DFT results

With ωB97X-D3(BJ), we obtain for the reactant complex of the gas-phase ligand exchange Al(CH3)2Cl + Al(C2H5)3 → Al(C2H5)(CH3)2 + Al(C2H5)2Cl (singlet) an Al–Cl separation for the bond created by the reaction of 3.71 angstrom and a MBO of the Al–Cl bond that forms in the reaction of 0.00.
Calculations on the homogeneous gas-phase silylation step Al(CH₃)₂Cl + Si₂H₆ → Al(SiH₃)(CH₃)₂ + SiH₃Cl with ωB97X-D3(BJ) yield a R_Al–Cl (reacting bond in reactant 1) of 2.11 angstrom, an Al–Cl Mayer bond order in the first reactant (reacting bond) of 1.14, a Hirshfeld partial charge on the Al atom of the first reactant of 0.58 e, a bond length r(Si–Si) for the reacting bond of reactant 2 of 2.33 angstrom, a Mayer bond order of the reacting Si–Si bond in the second reactant of 0.95 and a Hirshfeld partial charge on Si at the reaction site of the second reactant of 0.2 e.
Calculations on an intermediate minimum on the potential energy surface for the gas-phase ligand exchange Al(CH₃)₂Cl + AlI₃ → Al(CH₃)₂I + AlClI₂ (singlet, with both the old and the new bonds) with ωB97X-D3(BJ) yield an Al–Cl separation for the bond created by the reaction of 2.24 angstrom and a MBO of the Al–Cl bond that forms in the reaction of 0.74.
Calculations on gaseous [AlCl2(NH2)]2 with PBE0-D3(BJ) yield an Al-L bond length (L bound through Cl) of 2.100 angstrom, an Al-L bond length (L bound through N) of 1.929 angstrom, an intrinsic atomic orbital (IAO) charge of the central Al atom of 1.08 e, an atoms-in-molecules (AIM) charge of the central Al atom of 2.45 e and a distance between the two central atoms of 2.764 angstrom.
With ωB97X-D3(BJ), we obtain for the transition state of the gas-phase ligand exchange TiCpCl3 + Al(CH3)3 → Ti(CH3)CpCl2 + Al(CH3)2Cl (singlet path, step 2 of 2) an Al–Cl separation for the bond created by the reaction of 2.16 angstrom and a MBO of the Al–Cl bond that forms in the reaction of 0.90.
Calculations on the transition state of the gas-phase ligand exchange MoO2Cl2 + AlH3 → MoH(O)2Cl + AlH2Cl (singlet path, step 2 of 2) with ωB97X-D3(BJ) yield an Al–Cl separation for the bond created by the reaction of 2.20 angstrom and a MBO of the Al–Cl bond that forms in the reaction of 0.80.
Calculations on the transition structure for formation of Si(CH₃)₄ and Al(CH₃)₂Cl via gas-phase ligand exchange of SiCl(CH₃)₃ with Al(CH₃)₃ (singlet path) with ωB97X-D3(BJ) yield a d(Al–Cl) of the forming bond of 2.27 angstrom and an Al–Cl Mayer bond order (forming bond) of 0.63.
With ωB97X-D3(BJ), we obtain for gaseous AlCl2(NMe2) (name: dichloro(dimethylamido)aluminium) a centre-to-ligand Al–Cl distance of 2.083 angstrom, an interatomic distance d(Al-N) of 1.750 angstrom, a ∠Cl–Al–Cl of 119 ° and an angle Cl-Al-N of 120 °.
Calculations on the product complex of the gas-phase silylation Al(CH3)2Cl + SiHCl3 → Al(SiCl3)(CH3)2 + HCl (singlet) with ωB97X-D3(BJ) yield a d(Al–Cl) for the bond broken by the reaction of 2.54 angstrom, a Mayer bond order of the Al–Cl bond broken in the reaction of 0.37, a d(H–Si) for the bond broken by the reaction of 2.90 angstrom, a Mayer bond order of the H–Si bond broken in the reaction of 0.00, an Al–Si separation for the bond created by the reaction of 2.46 angstrom and a MBO of the Al–Si bond that forms in the reaction of 0.74.
With ωB97X-D3(BJ), we obtain for an intermediate of the gas-phase ligand exchange RhCl3 + Al(CH3)3 → Rh(CH3)Cl2 + Al(CH3)2Cl (singlet, with both the old and the new bonds, off the path) an Al–Cl separation for the bond created by the reaction of 2.24 angstrom and a MBO of the Al–Cl bond that forms in the reaction of 0.59.
Calculations on gaseous AlCl(OH2)⁻ (doublet, in loosely held pieces, anion of: aquachloroaluminium) with ωB97X-D3(BJ) yield an interatomic distance d(Al-Cl) of 2.301 angstrom and an interatomic distance d(Al-O) of 3.651 angstrom.
Calculations on the post-reactive complex for MoOCl₄ + AlH₃ → MoH(O)Cl₃ + AlH₂Cl (ligand exchange, gas phase) (singlet) with ωB97X-V yield an Al–Cl separation for the bond created by the reaction of 2.09 angstrom and a MBO of the Al–Cl bond that forms in the reaction of 1.21.
With ωB97X-D3(BJ), we obtain for the reactant-side complex in the gas-phase protolytic ligand exchange AlCl₃ + (CH₃)₂NNH₂ → Al(CH₃N(CH₃)NH)Cl₂ + HCl (singlet) a d(Al–Cl) for the bond broken by the reaction of 2.12 angstrom, a Mayer bond order of the Al–Cl bond broken in the reaction of 1.11, a d(H–N) for the bond broken by the reaction of 1.02 angstrom, a Mayer bond order of the H–N bond broken in the reaction of 0.96, an Al–N separation for the bond created by the reaction of 1.99 angstrom and a MBO of the Al–N bond that forms in the reaction of 0.68.
Calculations on the post-reactive complex for SnCl₄ + AlH(CH₃)₂ → SnHCl₃ + Al(CH₃)₂Cl (ligand exchange, gas phase) (singlet) with ωB97X-D3(BJ) yield an Al–Cl separation for the bond created by the reaction of 2.21 angstrom and a MBO of the Al–Cl bond that forms in the reaction of 0.81.
With ωB97X-D3(BJ), we obtain for the entrance-channel complex of the gas-phase AlCl₃ + H → AlCl₂ + HCl abstraction (doublet) a d(Al–Cl) for the bond broken by the reaction of 2.08 angstrom, a Mayer bond order of the Al–Cl bond broken in the reaction of 1.25, a H–Cl separation for the bond created by the reaction of 2.98 angstrom and a MBO of the H–Cl bond that forms in the reaction of 0.00.
Calculations on an intermediate minimum on the potential energy surface for the gas-phase ligand exchange MoCl₅ + AlI₃ → MoCl₄I + AlClI₂ (doublet, with both the old and the new bonds) with ωB97X-D3(BJ) yield an Al–Cl separation for the bond created by the reaction of 2.23 angstrom and a MBO of the Al–Cl bond that forms in the reaction of 0.73.
With ωB97X-D3(BJ), we obtain for the post-reactive complex for TiCl₄ + Al(CH₃)₃ → Ti(CH₃)Cl₃ + Al(CH₃)₂Cl (ligand exchange, gas phase) (singlet) an Al–Cl separation for the bond created by the reaction of 2.27 angstrom and a MBO of the Al–Cl bond that forms in the reaction of 0.64.
Calculations on the transition state of the gas-phase ligand exchange SiCl4 + Al(N(CH3)2)3 → SiCl3N(CH3)2 + Al(N(CH3)2)2Cl (singlet path) with ωB97X-D3(BJ) yield a d(Al–Cl) of the forming bond of 2.61 angstrom and an Al–Cl Mayer bond order (forming bond) of 0.29.
Calculations on the post-reactive complex for MoOCl₄ + AlH(CH₃)₂ → MoH(O)Cl₃ + Al(CH₃)₂Cl (ligand exchange, gas phase) (singlet) with ωB97X-D3(BJ) yield an Al–Cl separation for the bond created by the reaction of 2.24 angstrom and a MBO of the Al–Cl bond that forms in the reaction of 0.70.
With ωB97X-D3(BJ), we obtain for the transition state for gas-phase abstraction from AlCl₃ by atomic hydrogen to give AlCl₂ and HCl (doublet path) a bond-breaking Al···Cl distance of 2.51 angstrom, a bond order (Mayer) of the Al–Cl bond undergoing cleavage of 0.49, a d(H–Cl) of the forming bond of 1.39 angstrom and a H–Cl Mayer bond order (forming bond) of 0.68.
Calculations on an intermediate of the gas-phase ligand exchange TaCl5 + Al(N(CH3)2)3 → Ta(N(CH3)2)Cl4 + Al(N(CH3)2)2Cl (singlet, with both the old and the new bonds) with ωB97X-D3(BJ) yield an Al–Cl separation for the bond created by the reaction of 2.28 angstrom and a MBO of the Al–Cl bond that forms in the reaction of 0.63.
With ωB97X-D3(BJ), we obtain for the reactant complex of the gas-phase ligand exchange VOCl3 + Al(CH3)3 → VO(CH3)Cl2 + Al(CH3)2Cl (singlet) an Al–Cl separation for the bond created by the reaction of 3.66 angstrom and a MBO of the Al–Cl bond that forms in the reaction of 0.00.
With ωB97X-D3(BJ), we obtain for the post-reactive complex for RhCl₃ + Al(CH₃)₃ → Rh(CH₃)Cl₂ + Al(CH₃)₂Cl (ligand exchange, gas phase) (singlet) an Al–Cl separation for the bond created by the reaction of 2.11 angstrom and a MBO of the Al–Cl bond that forms in the reaction of 1.16.
Calculations on the post-reactive complex for WO₂Cl₂ + AlH₃ → WH(O)₂Cl + AlH₂Cl (ligand exchange, gas phase) (singlet) with ωB97X-D3(BJ) yield an Al–Cl separation for the bond created by the reaction of 2.28 angstrom and a MBO of the Al–Cl bond that forms in the reaction of 0.66.